First-principles data

Task: estimate the DFT-PBEsol result for the (100) facet of scandium sesquioxide (Sc2O3) (space group C2/m, No. 12) (11.3 Å film).
Answer: electron affinity 2.8 eV